First-principles data

Calculations on Hg3SeTe3Zn (Pmm2) (biaxially strained by +2.4% in the (001) plane) with rev-vdW-DF2 yield an energy relative to the unstrained cell of 4.060 meV/atom and a mean in-plane stress, positive in tension of 0.753 GPa.
Calculations on AlAs3Ga3Sb (Pmm2) with GFN1-xTB (tight binding) (remark: without LO-TO splitting) yield a highest zone-center phonon frequency of 352 cm-1.
Calculations on Cd2MnI5Cl (Cm) with DSH yield a net magnetic moment of 0.56 μB/atom.
With DFT-PBEsol, we obtain for BrCl5GaGeK (P1) (remark: doubtful) a hole mass (harmonic mean over directions) of 3.471 m_e.
With DFT (r2SCAN), we obtain for FeLi3Nb3Os2Sn3 (Imm2) (remark: doubtful) a hole mass (harmonic mean over directions) of 0.624 m_e.
Calculations on strontium thioaluminate (I422) (biaxially strained by +1.6% in the (110) plane) with QSGW yield a calculated band gap of 5.91 eV.
With DFT (r2SCAN), we obtain for CsRbLiInH6 (P3m1) (+0.8% biaxial strain in the (0001) plane) a calculated band gap of 2.08 eV.
Calculations on BiAuOSe (Cmme) with DFT (r2SCAN) yield a density of 10.59 g/cm³, a mean distance to the nearest neighbour of 2.435 Å, a lattice constant a of 5.657 Å, a lattice constant b of 5.702 Å, a lattice constant c of 9.740 Å and a mean distance from the Bi site to its 4 nearest neighbours of 2.354 Å.
With DFT (r2SCAN), we obtain for 9R-barium ruthenate (R-3m) ([0001] axis strained uniaxially by +1.6%) a mean transverse strain of -0.423 %.
With DFT (r2SCAN), we obtain for LuInOS (Cmme) (remark: without LO-TO splitting) a highest zone-center phonon frequency of 532 cm-1.
Calculations on AsAu2CuSe4 (I-42m) with DFT (r2SCAN) (remark: doubtful: the cell and its end members may not have kept one structure) yield an energy of mixing from Cu3AsSe4 and Au3AsSe4 in the I-42m structure of 16.16 meV/atom.
With hybrid DFT (HSE06), we obtain for C3HfTaW (Imm2) a calculated band gap of 0.00 eV.